Formula; Symmetry; System; experimental value; Functional; Remark; Result
clean Mo(110) surface versus an a-HfO₂ surface with 6.7 OH groups per nm²; -; "initial uptake of MoCl5 after the inhibitor pyridine (100 Pa; a layer with a one-molecule gap in each cell wherever it stays), precursor at 10 Pa"; -; transition-state theory on optB88-vdW//r2SCAN+rVV10 (no better than guessing on published processes); "r2SCAN+rVV10 missed its lab check on sticking probabilities; first steps on ideal surfaces, not a film's selectivity; one patch of a glass that a learned potential made; the limits are for a further step that takes 1 s or no time; this approach missed its lab check on selectivity; uptake on HfO2 may be too high; uptake on Mo(110) may be too high"; "lower bound on log10(r_uptake on Mo(110) / r_uptake on HfO₂) at 550 °C -2.6; upper end of the range of log10(rate on Mo(110) / rate on HfO₂) for uptake at 550 °C 0.0"
a-HfO₂ (6.7 OH/nm²); -; reaction O-H* + Ru(EtCp)2 → O-Ru(EtCp)* + EtCpH (Ru(EtCp)2 = bis(ethylcyclopentadienyl)ruthenium), 1.19 nm² cell, gas at 10 Pa; -; transition-state theory on HSE06-D3(BJ)//r2SCAN+rVV10; "r2SCAN+rVV10 missed its lab check on sticking probabilities; crowded by its periodic images; one patch of a glass that a learned potential made"; "kB T² d ln k/dT for the reaction from the adsorbed state at 250 °C 2.32 eV; lg(k/s⁻¹) for the reaction starting from the adsorbed state, 250 °C -10.5"
the reaction CH3C(C)C* → CH3CC* + C* on Ir(111); -; -; -; r2SCAN+rVV10//rev-vdW-DF2; the same calculation in rev-vdW-DF2 missed its lab check; intrinsic activation energy of the surface step, from the adsorbed reactant 1.11 eV
reaction Ru(C2H5)Cp(CO)2* → Ru(cyclo[CCHCHCHCH])(C2H5)(CO)2* + H* on Ru(0001); -; -; -; harmonic transition-state theory on RPBE//rev-vdW-DF2; a ligand is bound by another atom than usual; log10(k_rev/s⁻¹) at 300 °C, per site at unit coverages -1.5
amorphous In-Ga-Zn oxide (In:Ga:Zn = 1:4:1); -; "In atom (bonded to 6 O; 3.81 Å from the defect) at an O vacancy (charge +2; the missing O was bonded to 1 In and 2 Ga; nearest metals Ga at 1.7 Å, Ga at 2.1 Å, In at 2.8 Å, Zn at 3.0 Å and Ga at 3.4 Å)"; -; LAK on r2SCAN geometries; "such values missed their lab check, which had only other elements; a learned potential made the glass"; ¹¹⁵In NMR quadrupolar coupling parameter C_Q 248 MHz
isolated neutral Rb–Sr diatomic system; -; lowest electronic state found, spin-unrestricted; -; scalar-relativistic r2SCAN; -; "expectation value of the S² operator with the atoms 0.7 Å apart 0.75; expectation value of the S² operator with the atoms 0.8 Å apart 0.75; expectation value of the S² operator with the atoms 0.9 Å apart 0.75; expectation value of the S² operator with the atoms 1 Å apart 0.75; expectation value of the S² operator with the atoms 1.1 Å apart 0.76; expectation value of the S² operator with the atoms 1.2 Å apart 3.81"
RuF₅* + AlH₃* -> AlH₃F* + RuF₄* on Al-terminated RuAl (100); -; -; -; harmonic transition-state theory on rev-vdW-DF2; this method missed its lab check on barriers; "log10 of the forward rate coefficient in s⁻¹ per surface site at 200 °C, for unit coverages of the reactants 5.1; log10 of the forward rate coefficient in s⁻¹ per surface site at 300 °C, for unit coverages of the reactants 6.6; log10 of the forward rate coefficient in s⁻¹ per surface site at 400 °C, for unit coverages of the reactants 7.6; log10(k_rev/s⁻¹) at 300 °C, per site at unit coverages -13.5"
single Zn adatom on a free-standing pristine 1H-MoTe₂ monolayer; -; -; -; r2SCAN+rVV10; not checked against measurements; penetration barrier through the sheet from the landing site 1.83 eV
stack of amorphous HfO2 on monolayer MoS2; -; interface 2; -; r2SCAN+rVV10; "one small model of the interface; the same calculation in HSE06 missed its lab check"; "valence band offset (VBM of monolayer MoS2 less that of amorphous HfO2) 0.51 eV; conduction band offset (CBM of amorphous HfO2 less that of monolayer MoS2) 2.18 eV"
cadmoselite (cadmium(II) selenide); -; Ag_{Cd} center; -; r2SCAN+rVV10; -; "number of unpaired electrons (q = 0) 1; number of unpaired electrons (q = -1) 0.0"
orthorhombic yttrium monosilicide; Cmcm, orthorhombic; 0.2 at.% excess Si; -; r2SCAN + transition-state theory with r2SCAN vibrations; "this method missed its lab check on diffusion in compounds; a lower path may exist"; "local Arrhenius slope −kB ∂ln D/∂(1/T) at 300 °C for net-transport, non-tracer D of whole formula units along c 2.63 eV; log10 Dc of whole formula units (Dc in cm²/s, net transport along c, not tracer) at 100 °C -37.8; log10 Dc of whole formula units (Dc in cm²/s, net transport along c, not tracer) at 300 °C -25.4; log10 Dc of whole formula units (Dc in cm²/s, net transport along c, not tracer) at 400 °C -22.0; c-axis Arrhenius prefactor of the net-transport diffusivity of formula units, non-tracer 0.005 cm²/s; activation volume of the effective mass-transport diffusion coefficient of complete formula units, non-tracer, ∥ c 0.17 atomic volumes"
gas-phase reaction TiCl(OMe)3 → Ti(OMe)3 + Cl; -; -; -; PBE0-D3(BJ); -; "Ti-Cl bond distance to the departing ligand in the reactant complex 2.241 Å; total WMBO to the leaving ligand 0.83; relaxed force constant (1/compliance constant) of the scissile bond 212 N/m; Q_Bader(L), L = leaving ligand, reactant geometry -0.65 e; electronic dissociation energy with fragments kept at their geometries in the reactant 469 kJ/mol"
tetragonal tungsten silicide; I4/mmm, tetragonal; freestanding 0.45 nm (110) film, 2 atomic layers, 300 K, current along [1-10]; -; PBEsol + non-self-consistent spin-orbit coupling on rescaled r2SCAN geometries; not checked against measurements; "ballistic electrical conductance per unit width with a rigid -0.2 eV shift of the Fermi level 2.70 G₀/nm; ballistic electrical conductance per unit width with a rigid -0.1 eV shift of the Fermi level 2.68 G₀/nm; ballistic electrical conductance per unit width with a rigid +0.1 eV shift of the Fermi level 4.04 G₀/nm; ballistic electrical conductance per unit width with a rigid +0.2 eV shift of the Fermi level 4.03 G₀/nm"
diamond cubic elemental silicon; -; nearest-neighbor C_{Si}–Pt_{Si} pair, charge -1, Cs but nearly C3v symmetry, local vibrational mode: the highest of 2; -; r²SCAN; -; "fractional contribution of the defect's carbon atom to the kinetic energy of the mode 0.79; squared amplitude of the normalized mass-weighted eigenvector on a Si atom 1.94 Å from the defect C 0.13; mode KE fraction on one Si at 1.93 Å from defect C (higher of 2 values) 0.04; fraction of the mode's kinetic energy on a Si atom 1.93 Å from the defect's C atom (smaller fraction of 2 such atoms) 0.04; angular deviation from ⟨111⟩ of the motion of the carbon atom in the defect 21 °"
a free-standing (111) film of 5 cation layers cut from monoclinic (P21/c) ZrO2; -; with 1 × (O replaced by 2 Cl) on each face per 49 Å² cell; -; r2SCAN+rVV10; not checked against measurements; "cation layer 1–2 spacing (numbering from the higher-E_vac side) 2.841 Å; cation layer 2–3 spacing (numbering from the higher-E_vac side) 2.849 Å; cation layer 3–4 spacing (numbering from the higher-E_vac side) 2.840 Å; cation layer 4–5 spacing (numbering from the higher-E_vac side) 2.837 Å"
gas-phase dissociative ionization e⁻ + SiMeEt → SiMe⁺ + C2H5 + 2 e⁻; -; -; -; CCSD(T)//ωB97X-D3(BJ); not checked against measurements; 0 K thermochemical threshold energy 10.00 eV
aluminum-doped HfO₂ in the polar Pca2_1 phase, Al on 18.8% of cation sites with compensating V_O on 4.69% of O sites; -; stress-free, one quasi-random Hf26Al6O61 cell; -; r²SCAN; "the polar phase is strongly distorted; the cell is held, and may deform if free"; "mean static relative permittivity at constant strain 35.7; static dielectric constant along the long a axis at fixed strain 20.1; low-frequency dielectric constant along [010], clamped cell 27.2; clamped static relative permittivity along the polar axis c 59.7"
CH3CH2CH2CH3 adsorbed on Al-terminated γ-TiAl(110); -; -; -; r2SCAN+rVV10//rev-vdW-DF2; "the same calculation in rev-vdW-DF2 missed its lab check on binding energies; the slab's lower magnetic state isn't used"; "adsorption Gibbs free energy ΔG_ads(T, p) at T = 200 °C and p = 10 Pa, harmonic approximation 0.79 eV; adsorption Gibbs free energy ΔG_ads(T, p) at T = 300 °C and p = 10 Pa, harmonic approximation 1.01 eV; adsorption Gibbs free energy ΔG_ads(T, p) at T = 400 °C and p = 10 Pa, harmonic approximation 1.23 eV"
one Ti atom filling a single Si vacancy in the top atomic layer of the Si-terminated (011) facet of IrSi; -; axes b < a < c; -; r2SCAN+rVV10 on rescaled rev-vdW-DF2 geometries; the same calculation in rev-vdW-DF2 missed its lab check on pure metals; substitution energy of Ti for Si relative to bulk Ti and bulk Si 0.18 eV
tetragonal moly disilicide; I4/mmm, tetragonal; (001)-oriented surface, outer planes as cut: Mo/Si/Si/Mo at depths of 0.0/1.3/2.6/3.9 Å, axes: 3.2 × 3.2 × 7.9 Å; MoSi2 (I4/mmm): work function = 4.73 eV; RPBE//rev-vdW-DF2; not checked against measurements; E_vac − EF 3.70 eV
gas-phase reaction Al(hfac)Cl2 → Al(CF3)Cl2 + CF3C(O)CHCO; -; hfac: hexafluoroacetylacetonate; -; RPBE//PBE0-D3(BJ); not checked against measurements; reaction enthalpy ΔrH at T = 298 K 266.9 kJ/mol
the gas-phase dissociative ionization e⁻ + BMeCl → BMe⁺ + Cl + 2 e⁻; -; -; -; B2GP-PLYP-D3(BJ)//ωB97X-D3(BJ); not checked against measurements; 0 K thermochemical threshold energy 12.73 eV
the aqueous cleavage of the Ge-Si bond of Ge(OH)2F-SiH3 (a cluster model of SiGe) by F⁻; -; 3 further explicit waters, etchant at 1 mol/L, associative path; -; ωB97M-V/C-PCM//B3LYP-D4; "this method missed its lab check; B3LYP-D4 and ωB97M-V disagree, so the saddle may be misplaced; ωB97M-V's barriers for Ge and SiGe are far above those from measured etch rates"; "ΔG‡ at 25 °C (maximum rise in G from the reactants or any prior minimum) 149.4 kJ/mol; log10 of the pseudo-first-order Eyring rate constant per bond in s⁻¹ at 25 °C and 1 mol/L etchant -13.4"
HF-treated MoO₃(010) (alpha phase, bare before treatment, 7.0 molecules adsorbed per nm²); -; removal of one surface atom as H2O(g), 1.29 nm² cell; -; r2SCAN+rVV10; "not checked against measurements; a rebuilt layer, which a real surface needn't reach; an upper bound; the slab may be too thin"; lowest removal energy found among the sites, with any ligands supplied by the surface 0.82 eV